Calculated properties

Sc at the Sn position in tetragonal rutile O2Sn (charge 0, spin 1/2, about Cs symmetry, nucleus: Sn with 6 O at 2.00 to 2.16 Å, 2.16 Å from the atom with the most spin) was studied in DD-PBE0 on HSE06 geometries, where its atomic spin population (Voronoi partitioning) equals -0.006 electrons.
The recoil ejection of Si from the surface of reconstructed clean β-Si3N4(0001) (Si sitting 0.61 Å below the top atom, 4-fold coordinated to substrate N, one run after a 19.68 eV kick straight out along the normal, lateral cell area 1.50 nm², 0 K) was studied in r²SCAN molecular dynamics, where its vertical rise Δz of Si at 4.74 fs equals 0.54 Å, its vertical rise Δz of Si at 9.93 fs equals 1.07 Å, its vertical rise Δz of Si at 14.57 fs equals 1.52 Å, its vertical rise Δz of Si at 20.62 fs equals 2.05 Å, its vertical rise Δz of Si at 27.5 fs equals 2.58 Å and its vertical rise Δz of Si at 34.11 fs equals 3.02 Å.
a shorted capacitor of polar (Pca21) Hf0.5Zr0.5O2 (111) between Rh(111) electrodes (6 cation planes thick, ordered alloy, fcc Rh strained to fit the film, abrupt single-domain model, polarization counted from cubic fluorite, with 1/2 O removed and 1/2 F added for each outermost cation at its top interface, polarized toward the top interface) was studied in LDA on r²SCAN+rVV10 geometries (remark: not checked against measurements), where its out-of-plane electric field Ez inside the film (negative if antiparallel to P) equals -0.3 MV/cm.
Within HSE06 on r²SCAN geometries, a Zn atom (bonded to 4 O; 3.91 Å from the defect) at an O vacancy holding one H (charge -1; as H on metal; the missing O was bonded to 1 In, 1 Ga and 2 Zn; nearest metals Ga at 1.7 Å, Zn at 1.9 Å, In at 2.1 Å, Zn at 2.2 Å and Zn at 3.4 Å) in amorphous InGaZnO4 generated with a cooling rate of 270 K/ps (remark: such values missed their lab check; a learned potential made the glass; metals trap two of the electrons, and in HSE06 such forms are almost never as stable as charge +1; the sign means little, as η is near 1) is found to have a nuclear quadrupole coupling constant C_Q of ⁶⁷Zn of -24.9 MHz.
The removal of one surface atom as HfF4(g) on rearranged form of amorphous HfO2 with F, after adsorbing 5.0 HF per nm² (1.20 nm² cell) was studied in r²SCAN+rVV10 (remark: not checked against measurements; a rebuilt layer, which a real surface needn't reach; an upper bound; one patch of a glass that a learned potential made), where its removal energy of the most easily removed site found, with surface species providing any ligands equals 3.30 eV.
Within PBE0-D3(BJ)//ωB97X-D3(BJ), the gas-phase dissociative ionization MoCl5(thf) + e⁻ → MoCl5⁺ + C4H8O + 2 e⁻ (thf: tetrahydrofuran) (remark: not checked against measurements) is found to have a thermochemical threshold Eth(0 K) of 10.01 eV.
The band of the antisymmetric deformation of CH3 bonded to N (mixed with the umbrella of CH3 bonded to N; the lower in wavenumber of 2 such; 2 modes per cell) at the reacting site after the step SiMe3(NMe2) → SiMe3* + NMe2* on bare GaN(10-10) (1.0 nm² cell) was studied in r²SCAN+rVV10 (remark: the product may have lower forms), where its position of the band's lowest-lying mode in the harmonic approximation equals 1430 cm⁻¹ and its highest harmonic frequency in the band equals 1434 cm⁻¹.
H at an interstitial site in amorphous In-Ga-Sn oxide (In:Ga:Sn = 4:1:1 at. ratio) (average over sites) was studied in DD-PBE0 + transition-state theory with r²SCAN prefactors (remark: a learned potential made the glass; not checked against measurements), where its log10 of the intersite proton jump rate in Hz at 100 °C, lowest-barrier hop between O sites, charge state +1 equals 3.2, its log10 of the intersite proton jump rate in Hz at 250 °C, lowest-barrier hop between O sites, charge state +1 equals 6.0 and its log10 of the intersite proton jump rate in Hz at 400 °C, lowest-barrier hop between O sites, charge state +1 equals 7.6.
An O atom (bonded to 1 In and 2 Ga; 2.72 Å from the defect) at an O vacancy holding one H (charge -1; as H on metal; the missing O was bonded to 1 In and 3 Ga; nearest metals Ga at 1.4 Å, Ga at 2.0 Å, Ga at 2.3 Å, In at 3.1 Å and Ga at 3.3 Å) in amorphous In-Ga mixed oxide with a molar In-to-Ga ratio of 1:2 was studied in LAK on r²SCAN geometries (remark: such values missed their lab check; a learned potential made the glass; metals trap two of the electrons, and in HSE06 such forms are almost never as stable as charge +1), where its ¹⁷O quadrupole coupling constant (C_Q) equals 4.40 MHz.
the protolytic elimination of HBr from TaBr4I + HI to form TaBr3I2 in the gas phase was studied in ωB97X-D3(BJ), where its S(TS) − S(separated reactants) at 298 K and 1 bar on the singlet spin surface equals -155.8 J/(mol K) and its ZPE contribution to ΔH‡ relative to the separated reactants on the singlet surface equals -3.5 kJ/mol.
Within BEEF-vdW on rev-vdW-DF2 geometries, an ordered monolayer of the thiol C10H5F17S (R-SH → RS* + ½ H2, R = 1H,1H,2H,2H-perfluorodecyl) on bare Pd(111) substrate (remark: not checked against measurements; r2SCAN+rVV10's magnetism here may be an artefact; a small difference, which magnifies errors) is found to have a ΔE per added molecule (2.54 → 3.05 molecules/nm², ΔE < 0 favorable) of -0.7 eV and a ΔE per added molecule (3.05 → 3.81 molecules/nm², ΔE < 0 favorable) of -2.6 eV.
Within r²SCAN+rVV10, the etch step (*Ge)2GeH2 → the surface without it + GeH2(g) (GeH2 leaving; once the site has reacted with 1 H2) on (2×1) Ge(100) with one hydrogen atom chemisorbed on each atom of the surface dimers (1.28 nm² supercell) (remark: its k-points omit Γ, so the gap may be too wide) is found to have a pre-reaction highest occupied energy level of the slab with respect to vacuum of -4.93 eV, a vacuum-referenced lowest unoccupied eigenvalue of the slab prior to the step of -3.45 eV, a highest occupied energy level of the slab relative to vacuum after the reaction step and removal of any gaseous product of -5.07 eV and an E_LUMO of the reacted slab (E_vac = 0, any gas product removed) of -4.61 eV.